DFT results

linear response in r2SCAN run on BaAu (Cmcm, no. 63) finished: r2SCAN electron-phonon coupling strength = 0.40
linear response in r2SCAN run on ZrTiN2 (R-3m) finished: r2SCAN electron-phonon coupling strength = 0.81
linear response in r2SCAN run on HfTeS (P-3m1, no. 164) finished: r2SCAN electron-phonon coupling strength = 0.31
linear response in r2SCAN run on CuAl3 (P4/mmm) finished: r2SCAN electron-phonon coupling strength = 0.33
linear response in r2SCAN run on WIrPt (Imm2, no. 44) finished: r2SCAN electron-phonon coupling strength = 0.51